{"formula": "ferroelectric LiNbO3", "sg": "R3c", "case": "interstitial Fe", "xc": "r²SCAN", "remark": "the guest may have taken a host atom's site", "net atomic charge of Fe from Bader analysis, defect charge state +5 [e]": 1.99, "net atomic charge of Fe from Bader analysis, defect charge state +3 [e]": 1.88, "net atomic charge of Fe from Bader analysis, defect charge state +2 [e]": 1.55, "net atomic charge of Fe from Bader analysis, defect charge state +1 [e]": 1.38}